Calculations on CaPtGa2 in Cmcm with DFT (r2SCAN) yield a D(E_F) of 0.42 per eV per atom.